Computed values

Compound & Case & Theory & Remark & E$_{seg}$ relative to an interstitial site in bulk Ru (negative if bound) [eV] \\
\hline
B at the Σ7 symmetric tilt grain boundary with [0001] tilt axis and (21$\bar{3}$0) boundary plane in hcp Ru & ground-state interstitial site, Γ = 1/0.61 atoms/nm² & r²SCAN & this method missed its lab check & -1.95 \\